Computed values

Formula & Symmetry & System & Functional & Remark & Result \\
\hline
indium gallium zinc oxide & P2/m, no. 10 & Li on the Zn site neighboring the O vacancy (Li_Zn–V_O), ordered cation arrangement, at the O site with 3 In and 1 Zn nearest neighbours, mean distance 2.12 Å, net magnetization 0 μB in charge state +1 and 1 μB in charge state 0, metastable structure in charge state +1 & r²SCAN + one-dimensional multiphonon theory with HSE06 coupling & one charge is never the lowest (negative U); one charge would lose its carrier to a band; from an extrapolated curve; other routes probably dominate; near or past the s-wave limit, so it only shows fast capture; such values missed their lab check badly, and real capture can be far faster & electron capture cross section by direct multiphonon emission at 300 K for the defect in charge state +1 7.4e-16 cm² \\
gas-phase reaction WCl5 + cyclo[OSiH2OSiH2OSiH2] → W(OSiH2OSiH2OSiH2Cl)Cl4 & - & second reactant: a molecular model of a siloxane ring of three Si; surface modeled: silica & ωB97M-V//ωB97X-D3(BJ) & - & transmission coefficient κ (Eckart tunneling, highest TS, 100 °C) 1; transmission coefficient κ (Eckart tunneling, highest TS, 200 °C) 1; transmission coefficient κ (Eckart tunneling, highest TS, 300 °C) 1; transmission coefficient κ (Eckart tunneling, highest TS, 400 °C) 1 \\
Ir(111) (clean surface) & - & Ru atom (bonded to 4 O, and to Ir of the surface) of intact adsorbed RuO4, θ = 0.98 nm⁻² & PBEsol ΔSCF on r²SCAN+rVV10 geometries & its lab check passed, but had no case like this; its calibration, in a metal, may not carry over; at best metastable, as a reacted form is lower; less sure for a transition metal in a compound & Ru 3d5/2 BE (vs. EF, one-point calibration to experiment) 282.07 eV \\
surface dissociation step CH3O* + * → HCHO* + H* on Al/Ni-terminated NiAl(110) & - & - & rev-vdW-DF2 & - & C-H bond length in the transition state (breaking bond) 1.56 Å; magnitude of the imaginary frequency at the transition state in the rigid-slab approximation 976 1/cm; Q_ads^TS (Bader, net) -1.11 e; zero-point vibrational energy correction to the forward reaction barrier -0.16 eV \\
copper dialuminide & I4/mcm, no. 140 & interstitial O (O_i) diffusion & DFT (r2SCAN) & not checked against measurements & diffusion barrier along [001] without ZPE correction 1.38 eV; [001] migration barrier ΔE_mig including zero-point vibrational energy (ZPVE) 1.37 eV \\
monoclinic hafnium dioxide & P21/c, no. 14 & Rh on the Hf site (Rh_Hf), total magnetic moment 1 μB for q = -2 and 0 μB for q = -3, metastable configuration at q = -3 & HISS + one-dimensional multiphonon theory with HSE06 coupling & a lower electronic state was found; one vibration describes it poorly; depends on where the coupling is taken; such values missed their lab check badly, and real capture can be far faster & electron capture cross section by direct multiphonon emission at 300 K for the defect in charge state -2 3e-22 cm² \\
gas-phase reaction Mo(cyclo[CH2CHCHCHCHCHCH])(CO)2 + SiH3NHSiH3 → MoH(cyclo[CH2CHCHCHCHCHCH])(N(SiH3)2)(CO)2 & - & second reactant: a molecular model of an imide bridge; surface modeled: silicon nitride & r²SCAN-D4//ωB97X-D3(BJ) & not checked against measurements & heat of reaction ΔH at 298 K -49.0 kJ/mol \\
SiI adsorbed on Si-terminated C54-TiSi2(111) precovered with 17.6 Si per nm² & - & 1.36 nm² cell & RPBE//rev-vdW-DF2 & the same calculation in rev-vdW-DF2 missed its lab check on clean surfaces; the surface itself rearranges; the layer rearranges into a lower form than its reference; the layer has a lower arrangement that the search missed; the search may have missed a lower arrangement of the layer & ΔEf (vs. SiH4(g), HI(g), H2(g)) -1.24 eV; change in E_ads with respect to the pristine surface (positive = less strongly bound) -0.72 eV \\
α-aluminium oxide & - & Cr on the Al site (Cr_Al), zero charge, 3 unpaired e⁻, directional avg. & PBEsol (partly with r²SCAN force constants) + T-matrix and Boltzmann transport & the same calculation in r2SCAN missed its lab check; leaves out scattering by the defect's spin or reorientation & lattice thermal conductivity at 300 K for a defect concentration of 1 × 10¹⁷ cm⁻³ 36.5 W m-1 K-1; kL (300 K, defect conc. 1e18 cm⁻³) 36.4 W m-1 K-1; kL (300 K, defect conc. 1e19 cm⁻³) 36.2 W m-1 K-1; κL at 300 K with 1 × 10²⁰ defects/cm³ 34.4 W m-1 K-1; κph (T = 300 K, n_def = 1 × 10²¹ cm⁻³) 25.6 W m-1 K-1 \\
fluorinated monoclinic ZrO2(-111), with 18.0 F per nm² & - & reaction Zr* + 4 F* + 4 Hhfac(g) → Zr vacancy + Zr(hfac)4(g) + 4 HF(g) at a top Zr atom (originally bonded to already come out onto the surface, 6.4 Å from its site, and has 6 F), in a rebuilt form of the surface, 1.33 nm² cell & RPBE//r²SCAN+rVV10 & r2SCAN+rVV10 missed its lab check on which materials etch; the surface has many rebuilt forms, and lower ones may exist; the surface is metastable, as it has a lower form & overall reaction energy, normalized per atom removed 2.30 eV \\
bare Mo(110) slab & - & CF3C2H4SH adsorbed, cell footprint 1.12 nm², gas pressure set to 10 Pa & transition-state theory on optB88-vdW//r²SCAN+rVV10 & not checked against measurements & log10 θeq of the intact molecule at 250 °C, neglecting reactions 0.0 \\
dissociative electron attachment to gas-phase GeClBr3 yielding GeBr3⁻ + Cl & - & - & CCSD(T)//ωB97X-D3(BJ) & not checked against measurements & minimum energy thermochemically required for the reaction at 0 K -0.17 eV \\
the reaction MoO2Cl2* → MoOCl2* + O* on Si-terminated tetragonal MoSi2(112) & - & - & r²SCAN+rVV10//rev-vdW-DF2 & the same calculation in rev-vdW-DF2 missed its lab check & ETS − EIS, with the adsorbed reactant as initial state 0.17 eV; ETS relative to the gas-phase reactant -3.07 eV \\
gas-phase ion-pair dissociation e⁻ + CFI → CF⁺ + I⁻ + e⁻ & - & - & B2GP-PLYP-D3(BJ)//ωB97X-D3(BJ) & not checked against measurements & minimum energy thermochemically required for the reaction at 0 K 8.16 eV \\
substrate-free ZrO2 film 8 cation layers thick, cut parallel to the (112) plane of the tetragonal P42/nmc crystal & - & clean surfaces, biaxial strain ε = +1.5%, indices of the 3.6 × 3.6 × 5.2 Å bulk cell & r²SCAN+rVV10 & not checked against measurements & total energy of the uncleaved crystal at matching strain relative to that of undeformed monoclinic bulk (space group P21/c) 74.5 meV per cation \\
amorphous SiO2 with 4.1 OH per nm² & - & reaction Ru(chd)(CO)3 → Ru(chd)(CO)2* + CO (Ru(chd)(CO)3 = tricarbonyl(1,3-cyclohexadiene)ruthenium) at a full inhibitor layer of butylphosphonic acid (bound by BuPO3H2 + OH* → PC4H10O3* + H2O; 3.4 per nm²), less one molecule per cell,, 1.45 nm² cell, gas at 10 Pa & transition-state theory on ωB97M-V//r²SCAN+rVV10 & not checked against measurements; from a constrained structure, not a true saddle; one patch of a glass that a learned potential made; the slab has a lower form; with estimated vibrations & base-10 logarithm of the per-site net rate in s⁻¹ at 150 °C, assuming no competing reactions -12.5; base-10 logarithm of the per-site net rate in s⁻¹ at 250 °C, assuming no competing reactions -10.1; base-10 logarithm of the per-site net rate in s⁻¹ at 350 °C, assuming no competing reactions -8.5 \\